A substitutional Cd atom (Cd_Ge) in α-germanium was studied in r2SCAN (remark: this charge state isn't settled), where its Bader charge of the Cd atom in charge state 0 equals 0.15 e.
Within r2SCAN+rVV10, a Cd-on-Ge substitution (Cd_Ge) in rhombohedral germanium(II) telluride is found to have a Bader charge of the Cd atom in charge state 0 of 0.61 e.
A Cd-on-In substitution (Cd_In) in ZnInGaO4 (IGZO) (R3m, no. 160) was studied in r2SCAN, where its Bader charge of the Cd atom in charge state -1 equals 1.30 e.
A Cd-on-C substitution (Cd_C) in 4H-carborundum (on the 2b site with 4 Si neighbours at a mean 1.88 Å) was studied in r2SCAN, where its Bader charge of the Cd atom in charge state +4 equals 0.00 e, its Bader charge of the Cd atom in charge state +3 equals -0.22 e and its Bader charge of the Cd atom in charge state -1 equals -0.97 e.
Cd on Cu's site in Cu2O (Pn-3m) was studied in r2SCAN, where its Bader charge of the Cd atom in charge state +1 equals 0.92 e, its Bader charge of the Cd atom in charge state 0 equals 0.64 e and its Bader charge of the Cd atom in charge state -1 equals 0.30 e.
A Cd-on-Zr substitution (Cd_Zr) in ferroelectric orthorhombic zirconium(IV) oxide was studied in r2SCAN (remark: this charge state isn't settled), where its Bader charge of the Cd atom in charge state +1 equals 1.40 e.
A top Cd atom (originally bonded to 7 F) carrying 2 CH3 (the surface has 2 F fewer) on CdF2(111) (1.50 nm² cell) was studied in r2SCAN+rVV10 (remark: a state may be metastable), where its atoms-in-molecules (AIM) Bader charge of Cd equals 1.07 e, its Q_Bader(ligands, total) equals -0.70 e, its outward relaxation of the Cd atom equals 0.61 Å, its bond length from the Cd atom to its nearest bonded surface atom equals 2.32 Å and its number of unbroken bonds between the Cd atom and the surface equals 2.
A Cd-on-Ga substitution (Cd_Ga) in alpha-gallium mononitride was studied in r2SCAN, where its Bader charge of the Cd atom in charge state 0 equals 1.03 e and its Bader charge of the Cd atom in charge state -1 equals 0.99 e.